Computed values

rhombohedral Fe₆InSi (space group R3̄m), ferromagnetic configuration by LDA → heat of formation -0.10 eV per atom
rhombohedral Cr₂SSe₂ (space group R3̄m) by r²SCAN-L (remark: doubtful: it includes the strain energy of another functional's geometry) → heat of formation -0.76 eV per atom
SrAuO2 (space group Cmmm) by r²SCAN → heat of formation -1.64 eV per atom
orthorhombic Pt₅Al₆ (space group Immm) by HSE (remark: doubtful: it includes the strain energy of another functional's geometry) → heat of formation -1.09 eV per atom
tetragonal RbAgBr₃ (space group I4/m) by PET-MAD-S 1.6 (machine-learned potential) → heat of formation -1.17 eV per atom
NbPt2 (space group Fd-3m) by HSE → heat of formation -0.35 eV per atom
ZnIn5 (space group Cmmm) by vdW-DF3-opt1 (remark: doubtful: it includes the strain energy of another functional's geometry) → heat of formation 0.06 eV per atom
orthorhombic C₅H₃At₂N (space group Fmm2) by r²SCAN+D3(BJ) → heat of formation 0.07 eV per atom
triclinic AuFeIBr₃ (space group P1) by rev-vdW-DF2 → heat of formation -0.45 eV per atom
Al4NPAs2 (space group P3m1) by MS-PBEl (remark: doubtful: it includes the strain energy of another functional's geometry) → heat of formation -0.50 eV per atom
InTlF6 (space group R-3) by LDA (remark: doubtful: it relaxed to a cell whose proportions differ from the given one's by over 8%) → heat of formation -2.35 eV per atom
rhombohedral Ag₂HfWO₆ (space group R3) by r²SCAN → heat of formation -2.11 eV per atom
In4NPAs2 (space group P-4m2) by GGA-PBEsol → heat of formation -0.03 eV per atom
Fe6BP2 (space group P-62m), spins ferromagnetic by GGA-PBEsol → heat of formation -0.45 eV per atom
tetragonal Cu₃In₂Sb (space group P4/mmm) by r²SCAN → heat of formation 0.23 eV per atom
orthorhombic Ca₃PbH₂ (space group Cmcm) by WC → heat of formation -0.65 eV per atom